First-principles data

r2SCAN+rVV10 run on R-3m PdCoO2(01-15) on P63mc CdSe(10-10) finished: minimum interfacial distance = 2.26 Å, interface dipole Δ = -0.358 eV
r2SCAN+rVV10 run on P-3m1 Sc2C(10-10) on P63/mmc SrCuAs(11-20), fit 3 finished: minimum interfacial distance = 1.96 Å, interface dipole Δ = -0.203 eV
r2SCAN+rVV10 run on P6222 NbGe2(10-11) on Pca21 ZrO2(100) finished: minimum interfacial distance = 2.03 Å, interface dipole Δ = -0.238 eV
r2SCAN+rVV10 run on Im-3m Ta(110) on P63/mmc Li3P(0001) finished: minimum interfacial distance = 2.55 Å, interface dipole Δ = 3.11 eV
r2SCAN+rVV10 run on Pnma NiGe(001) on F-43m BeSe(100) finished: minimum interfacial distance = 2.23 Å, interface dipole Δ = 0.182 eV
r2SCAN+rVV10 run on Fm-3m TiN(100) on P212121 Rb2S5(001) finished: minimum interfacial distance = 2.44 Å, interface dipole Δ = -1.20 eV
r2SCAN+rVV10 run on P-6m2 InSe(0001) on Fd-3m Si(111), fit 2 finished: minimum interfacial distance = 2.28 Å
r2SCAN+rVV10 run on Fm-3m Pt(111) on Fm-3m HfO2(111) finished: minimum interfacial distance = 2.17 Å, interface dipole Δ = 0.516 eV
r2SCAN+rVV10 run on Fd-3m Ca2Nb2O7(110) on R3c BiAlO3(11-20) finished: minimum interfacial distance = 1.95 Å
r2SCAN+rVV10 run on Fm-3m Au(111) on Cc Cu2GeS3(010) finished: minimum interfacial distance = 2.46 Å, interface dipole Δ = 0.263 eV
r2SCAN+rVV10 run on P63/mmc Ti2InN(0001) on P63/mmc SrIn2P2(0001), fit 2 finished: minimum interfacial distance = 2.60 Å, interface dipole Δ = 0.584 eV
r2SCAN+rVV10 run on Pm-3m CuAu3(100) on P21/m HfSe3(001) finished: minimum interfacial distance = 2.45 Å, interface dipole Δ = 0.128 eV
r2SCAN+rVV10 run on R-3m Sb(0001) on P63/mmc Al5C3N(0001) finished: minimum interfacial distance = 3.13 Å, interface dipole Δ = 0.370 eV
r2SCAN+rVV10 run on P63/mmc Os(10-11) on 6H SiC(10-10) finished: minimum interfacial distance = 1.97 Å, interface dipole Δ = 0.342 eV
r2SCAN+rVV10 run on I4/m Ti5Te4(100) on F-43m ScNiSb(110) finished: minimum interfacial distance = 2.50 Å, interface dipole Δ = -0.142 eV
r2SCAN+rVV10 run on Pm-3m TmIn3(111) on P-3m1 BaMg2As2(0001) finished: minimum interfacial distance = 2.80 Å, interface dipole Δ = 0.976 eV
r2SCAN+rVV10 run on P-62m Pd2Si(0001) on Pmc21 InGaN2(010) [wurtzite (10-10)] finished: minimum interfacial distance = 1.76 Å, interface dipole Δ = 0.199 eV
r2SCAN+rVV10 run on Fm-3m VN(100) on Fm-3m Cs2ZrCl6(100) finished: minimum interfacial distance = 3.13 Å, interface dipole Δ = 0.578 eV
r2SCAN+rVV10 run on Fm-3m Ir(110) on P21/m ZrSe3(001) finished: minimum interfacial distance = 2.45 Å, interface dipole Δ = 0.395 eV
r2SCAN+rVV10 run on Pm-3m FeNi3(100) on Fd-3m MgSc2S4(100) finished: minimum interfacial distance = 2.18 Å, interface dipole Δ = -0.453 eV
r2SCAN+rVV10 run on Cmcm YSi(001) on I4/mmm Sr2ZnN2(110) finished: minimum interfacial distance = 1.87 Å, interface dipole Δ = 1.12 eV
r2SCAN+rVV10 run on Fm-3m LaMg3(100) on Amm2 KNbO3(100) finished: minimum interfacial distance = 2.16 Å, interface dipole Δ = 1.08 eV
r2SCAN+rVV10 run on Pnma Co2Si(100) on P-1 CaGe2O5(10-1) finished: minimum interfacial distance = 1.86 Å, interface dipole Δ = -2.18 eV
r2SCAN+rVV10 run on R-3m CaCN2(01-12) on I-42d SiO2(110) finished: minimum interfacial distance = 1.75 Å